Computed values

Crystal & Symmetry & Case & Method & Remark & Result \\
\hline
Nb2CuAl & Pmmm & +1% biaxial strain in the (001) plane, other dimensions held & PBEsol & - & electronic density of states near the Fermi level (within about 0.2 eV) 0.685 states/eV per atom; strain-induced change in total energy 3.193 meV/atom; average in-plane stress (σ_xx + σ_yy)/2 (tensile > 0) 3.524 GPa \\
NiPt2 & Fm-3m & - & LDA & - & electronic density of states near the Fermi level (within about 0.2 eV) 1.632 states/eV per atom; mean magnitude of the group velocity on the Fermi surface 2.197 10⁵ m/s; spin polarization around the Fermi energy -15.98 %; maximum site-projected spin moment 0.670 μB \\
ordered Sn0.25Si0.75 & P3m1 & using the GeSi3 cell parameters & AM05 & - & electronic density of states near the Fermi level (within about 0.2 eV) 0.114 states/eV per atom \\
PdNi3 & Cmmm & ε_biax = -1.2% in the (100) plane & PBE & - & electronic density of states near the Fermi level (within about 0.2 eV) 1.569 states/eV per atom; spin polarization around the Fermi energy -78.40 %; maximum site-projected spin moment 0.755 μB \\
TiCoAgAl & P4mm & ε_biax = -3.6% in the (001) plane & SCAN & - & electronic density of states near the Fermi level (within about 0.2 eV) 0.809 states/eV per atom; mean magnitude of the group velocity on the Fermi surface 2.787 10⁵ m/s; strain-induced change in total energy 16.45 meV/atom; average in-plane stress (σ_xx + σ_yy)/2 (tensile > 0) -5.337 GPa \\
WV3Si2Ge2 & Pm & strained +4.5% in shear between [010] and [100] & r²SCAN & - & electronic density of states near the Fermi level (within about 0.2 eV) 0.570 states/eV per atom; strain-induced change in total energy 0.698 meV/atom; shear stress 0.464 GPa \\
Ba2PbSnO6 & P4/mmm & -1% biaxial strain in the (001) plane & r²SCAN & doubtful & electronic density of states near the Fermi level (within about 0.2 eV) 0.017 states/eV per atom \\
Pb4C3Ge & Cm & - & PBE & - & electronic density of states near the Fermi level (within about 0.2 eV) 0.356 states/eV per atom \\
ordered Mg0.5Zn0.5Au3 & P4/mmm & - & LAK & - & electronic density of states near the Fermi level (within about 0.2 eV) 0.286 states/eV per atom \\
LaGa2 & P6/mmm & - & LDA & - & electronic density of states near the Fermi level (within about 0.2 eV) 0.586 states/eV per atom; mean magnitude of the group velocity on the Fermi surface 4.398 10⁵ m/s \\
TaMoSSe3 & P3m1 & ε_biax = -0.5% in the (0001) plane & PBE & - & electronic density of states near the Fermi level (within about 0.2 eV) 0.440 states/eV per atom \\
TaCo3 & Pm-3m & using the TaRu3 cell parameters & PW91 & - & electronic density of states near the Fermi level (within about 0.2 eV) 1.046 states/eV per atom; mean magnitude of the group velocity on the Fermi surface 1.917 10⁵ m/s; spin polarization around the Fermi energy -93.58 %; G_H 52.48 GPa; polycrystalline Young's modulus (Hill) 130.2 GPa; stiffness matrix element C11 121.7 GPa \\
SbAl & I41/amd & - & r²SCAN & - & electronic density of states near the Fermi level (within about 0.2 eV) 0.480 states/eV per atom; mean magnitude of the group velocity on the Fermi surface 10.95 10⁵ m/s \\
gold (Au) & Im-3m & - & r²SCAN & - & electronic density of states near the Fermi level (within about 0.2 eV) 0.274 states/eV per atom; mean magnitude of the group velocity on the Fermi surface 14.60 10⁵ m/s \\
Ag3In3Sb2 & Pmm2 & P = 4 GPa & r²SCAN & - & electronic density of states near the Fermi level (within about 0.2 eV) 0.371 states/eV per atom \\
Mn2Fe2CoNi3 & P4mm & ε_biax = +1.5% in the (001) plane & PBEsol & - & electronic density of states near the Fermi level (within about 0.2 eV) 1.194 states/eV per atom; spin polarization around the Fermi energy 29.91 %; maximum site-projected spin moment 2.499 μB; strain-induced change in total energy 4.023 meV/atom; average in-plane stress (σ_xx + σ_yy)/2 (tensile > 0) 3.820 GPa \\
HgZn2Se3 & Immm & P = 7.5 GPa & PBE & - & electronic density of states near the Fermi level (within about 0.2 eV) 0.346 states/eV per atom \\
MgCdSn2O4 & Pm & on the lattice of MgCdZn2O4 & r²SCAN & - & electronic density of states near the Fermi level (within about 0.2 eV) 0.175 states/eV per atom \\
V4C3N & Pm-3m & - & r²SCAN & - & electronic density of states near the Fermi level (within about 0.2 eV) 0.589 states/eV per atom \\
Zn3InPAs2 & P-6m2 & - & PBE & - & electronic density of states near the Fermi level (within about 0.2 eV) 0.444 states/eV per atom \\
NbTiSiGe & Pmmm & - & PBE & - & electronic density of states near the Fermi level (within about 0.2 eV) 0.606 states/eV per atom; mean magnitude of the group velocity on the Fermi surface 4.621 10⁵ m/s \\
tungsten mononitride (WN) & P63mc & using the NbN cell parameters & r2SCAN+rVV10 & - & electronic density of states near the Fermi level (within about 0.2 eV) 0.802 states/eV per atom; mean magnitude of the group velocity on the Fermi surface 3.065 10⁵ m/s \\
hcp Ag & P63/mmc & - & LDA+SOC & - & electronic density of states near the Fermi level (within about 0.2 eV) 0.298 states/eV per atom; mean magnitude of the group velocity on the Fermi surface 12.49 10⁵ m/s \\
Ag2AuAsCl6 & Fm-3m & using the K2AuAsCl6 cell parameters & PBEsol & doubtful & electronic density of states near the Fermi level (within about 0.2 eV) 0.128 states/eV per atom \\